Simulation summary

transition-state theory on rev-vdW-DF2 run on a single Pd adatom on bare TiN(111), ending in Ti (remark: the same calculation in r2SCAN+rVV10 missed its lab check on barriers; the program warned about an electronic state) finished: site-to-site jump frequency per path along the easiest direction at 25 °C = 4e+09 s⁻¹, site-to-site jump frequency per path along the easiest direction at 100 °C = 1.3e+10 s⁻¹, site-to-site jump frequency per path along the easiest direction at 250 °C = 5.1e+10 s⁻¹
transition-state theory on RPBE with PBEsol's prefactor run on Au/Ti(0001) (single adatom, 3% biaxial tensile strain) (remark: not checked against measurements; only a scale, as the barrier is under 3 kT) finished: site-to-site jump frequency per path along the easiest direction at 250 °C = 1.3e+11 s⁻¹, site-to-site jump frequency per path along the easiest direction at 400 °C = 2.3e+11 s⁻¹
transition-state theory on PBEsol with r2SCAN+rVV10's prefactor run on a single Pt adatom on Cu(100) under 3% of biaxial tension (remark: not checked against measurements) finished: site-to-site jump frequency per path along the easiest direction at 25 °C = 3.7e-07 s⁻¹, site-to-site jump frequency per path along the easiest direction at 100 °C = 0.0023 s⁻¹, site-to-site jump frequency per path along the easiest direction at 250 °C = 47 s⁻¹, site-to-site jump frequency per path along the easiest direction at 400 °C = 12000 s⁻¹
transition-state theory on rev-vdW-DF2 with r2SCAN+rVV10's prefactor run on single Cl adatom on monolayer MoSe2 (remark: the same calculation in r2SCAN+rVV10 missed its lab check on barriers; only a scale, as the barrier is under 3 kT) finished: site-to-site jump frequency per path along the easiest direction at 250 °C = 5.9e+10 s⁻¹, site-to-site jump frequency per path along the easiest direction at 400 °C = 1.1e+11 s⁻¹
transition-state theory on RPBE with PBEsol's prefactor run on Ti/Pt(111) (single adatom, 3% biaxial tensile strain) (remark: not checked against measurements) finished: site-to-site jump frequency per path along the easiest direction at 25 °C = 4.6e+06 s⁻¹, site-to-site jump frequency per path along the easiest direction at 100 °C = 7.4e+07 s⁻¹, site-to-site jump frequency per path along the easiest direction at 250 °C = 1.7e+09 s⁻¹, site-to-site jump frequency per path along the easiest direction at 400 °C = 1e+10 s⁻¹
transition-state theory on r2SCAN+rVV10 run on Pd/m-ZrO2(-111) (single adatom, clean surface) (remark: this method missed its lab check on barriers) finished: site-to-site jump frequency per path along the easiest direction at 25 °C = 4300 s⁻¹, site-to-site jump frequency per path along the easiest direction at 100 °C = 270000 s⁻¹, site-to-site jump frequency per path along the easiest direction at 250 °C = 2.9e+07 s⁻¹, site-to-site jump frequency per path along the easiest direction at 400 °C = 4e+08 s⁻¹
transition-state theory on r2SCAN+rVV10 with PBEsol's prefactor run on individual titanium atom adsorbed on the (111) surface of rhodium under an equibiaxial compressive strain of 3% (remark: not checked against measurements; the slab's magnetism may be an artefact) finished: site-to-site jump frequency per path along the easiest direction at 25 °C = 8.1e+07 s⁻¹, site-to-site jump frequency per path along the easiest direction at 100 °C = 6.7e+08 s⁻¹, site-to-site jump frequency per path along the easiest direction at 250 °C = 7.4e+09 s⁻¹, site-to-site jump frequency per path along the easiest direction at 400 °C = 2.8e+10 s⁻¹
transition-state theory on RPBE with r2SCAN+rVV10's prefactor run on single W adatom on Ta(110) with 0.25 ML Ir substituted into the top layer (remark: not checked against measurements; the added element's arrangement is assumed) finished: site-to-site jump frequency per path along the easiest direction at 25 °C = 8.4e-18 s⁻¹, site-to-site jump frequency per path along the easiest direction at 100 °C = 7.9e-12 s⁻¹, site-to-site jump frequency per path along the easiest direction at 250 °C = 5e-05 s⁻¹, site-to-site jump frequency per path along the easiest direction at 400 °C = 0.30 s⁻¹
transition-state theory on r2SCAN+rVV10 with PBEsol's prefactor run on single Cr adatom on the Ru(10-10) surface (remark: this method missed its lab check on barriers; the slab's magnetism may be an artefact) finished: site-to-site jump frequency per path along the easiest direction at 25 °C = 1e+10 s⁻¹, site-to-site jump frequency per path along the easiest direction at 100 °C = 3.5e+10 s⁻¹, site-to-site jump frequency per path along the easiest direction at 250 °C = 1.4e+11 s⁻¹
transition-state theory on RPBE with rev-vdW-DF2's prefactor run on isolated Ni adatom on clean β-Mo2N(001) (remark: the same calculation in r2SCAN+rVV10 missed its lab check on barriers) finished: site-to-site jump frequency per path along the easiest direction at 25 °C = 0.0018 s⁻¹, site-to-site jump frequency per path along the easiest direction at 100 °C = 1.9 s⁻¹, site-to-site jump frequency per path along the easiest direction at 250 °C = 5200 s⁻¹, site-to-site jump frequency per path along the easiest direction at 400 °C = 420000 s⁻¹
transition-state theory on HSE06//r2SCAN+rVV10 with r2SCAN+rVV10's prefactor run on one adsorbed Nb atom on the bare (10-10) surface of GaN (remark: the same calculation in r2SCAN+rVV10 missed its lab check on barriers; the adatom is metastable, as it's lower once it enters or rearranges the surface; assumes that the spin changes freely along the path) finished: site-to-site jump frequency per path along the easiest direction at 25 °C = 4.2e-06 s⁻¹, site-to-site jump frequency per path along the easiest direction at 100 °C = 0.021 s⁻¹, site-to-site jump frequency per path along the easiest direction at 250 °C = 340 s⁻¹, site-to-site jump frequency per path along the easiest direction at 400 °C = 75000 s⁻¹
transition-state theory on HSE06//r2SCAN+rVV10 with r2SCAN+rVV10's prefactor run on In/1T-ZrS2 monolayer (single adatom) (remark: the same calculation in r2SCAN+rVV10 missed its lab check on barriers; the program warned about an electronic state; may depend on the cell and k-mesh) finished: site-to-site jump frequency per path along the easiest direction at 25 °C = 2.6e+10 s⁻¹, site-to-site jump frequency per path along the easiest direction at 100 °C = 5.5e+10 s⁻¹